{"compound": "Ti2RuAl", "space_group": "Immm, orthorhombic", "method": "DFT (r2SCAN)", "resistivity at 300 K [μΩ cm]": 35.2}
{"compound": "TaPd2", "space_group": "Immm, orthorhombic", "method": "DFT (r2SCAN)", "resistivity at 300 K [μΩ cm]": 15.6}
{"compound": "VMoP2", "space_group": "Pmm2, orthorhombic", "system": "periodic 1/1 multilayer", "method": "DFT (r2SCAN)", "resistivity at 300 K [μΩ cm]": 19.5}
{"compound": "Mg2Zr2Zn", "space_group": "I4/mmm, tetragonal", "method": "DFT-PBEsol", "resistivity at 300 K [μΩ cm]": 38.1}
{"compound": "TaHfWMo", "space_group": "F-43m", "system": "on the lattice of TaNbWMo", "method": "DFT (r2SCAN)", "resistivity at 300 K [μΩ cm]": 10.6}
{"compound": "ScIrCoGa", "space_group": "F-43m", "method": "DFT (r2SCAN)", "resistivity at 300 K [μΩ cm]": 9.7}
{"compound": "TiIr2", "space_group": "Cmmm, orthorhombic", "method": "DFT-PBEsol", "resistivity at 300 K [μΩ cm]": 15.0}
{"compound": "TaPd", "space_group": "P4/mmm, tetragonal", "method": "DFT-PBEsol", "resistivity at 300 K [μΩ cm]": 13.2}
{"compound": "HfTi2Ru", "space_group": "P4/mmm, tetragonal", "method": "DFT-PBEsol", "resistivity at 300 K [μΩ cm]": 24.0}
{"compound": "Sc2GeTe", "space_group": "R-3m", "method": "DFT (r2SCAN)", "remark": "doubtful", "resistivity at 300 K [μΩ cm]": 25.7}
{"compound": "V6IrAl", "space_group": "Pm-3", "method": "DFT-PBEsol", "resistivity at 300 K [μΩ cm]": 68.1}
{"compound": "AuCu3", "space_group": "Pmmm, orthorhombic", "method": "DFT-PBEsol", "resistivity at 300 K [μΩ cm]": 2.8, "experimental value": "AuCu3 (Pm-3m): resistivity = 5.5 μΩ cm (equilibrium atomic order at 150 C; measurement temperature not clearly stated)"}